Simulation summary

Q: What does TASK give for the H interstitial near the amorphous HfO2/monolayer MoS2 interface (4.3 Å from interface 1 in a-HfO2, coordinated by 1 Hf and 1 O in the +1 charge state and by 2 Hf in the -1 charge state) (remark: one site in one model; a metastable level in HSE06; its depth differs with its charge; the same calculation in HSE06 missed its lab check)?
A: The Et − EV (0/-1, ML MoS2) is 0.59 eV.